- monoclinic tin silicide Sn5Si7 [Cm, no. 8], at 3 GPa: LDA computed band gap Eg 0.0 eV
- CsIF6 [R-3], -1% biaxial strain in the (10-10) plane: HISS computed band gap Eg 5.8 eV
- cubic platinum sulfide PtS2 [Fd-3m, no. 227]: AM05 computed band gap Eg 1.3 eV [measured: PtS2 (P-3m1): band gap = 0.95 eV (layer-type structure)]
- Ni2SnPbO6 [R3]: HSE06 computed band gap Eg 2.1 eV
- orthorhombic Mn-Fe-Ni-Ga compound MnFeNiGa [Imm2, no. 44]: PBEsol+DMFT computed band gap Eg 0.0 eV
- YScF6 [Fm-3m], on the lattice of YGaF6: HSE06 computed band gap Eg 9.8 eV
- tetragonal Ir-Ga compound Ir3Ga [I4/mcm, no. 140]: r2SCAN computed band gap Eg 0.0 eV
- rhombohedral Ge2Bi2Se5 [R3m, no. 160]: HSE06 computed band gap Eg 0.2 eV
- orthorhombic Zn2Cd2SeTe3 [Amm2, no. 38]: HSE06 computed band gap Eg 1.3 eV
- orthorhombic Nb-Sn compound Nb5Sn [Cmmm, no. 65]: HISS computed band gap Eg 0.0 eV
- GaAl2Sb3 [C222]: r2SCAN computed band gap Eg 1.0 eV
- LiAg3I4 [I-42m], +1% biaxial strain in the (001) plane: PBEsol+D3 computed band gap Eg 2.1 eV